Calculations on Y6MnAs2 (P-62m) with PBEsol yield an elastic modulus C13 of 38.51 GPa, an elastic modulus C33 of 88.32 GPa, an elastic modulus C44 of 50.03 GPa, a maximum local spin moment of 2.050 Bohr magnetons, a ν_VRH of 0.289 and a longitudinal sound velocity vl (polycrystalline) of 4.251 km/s.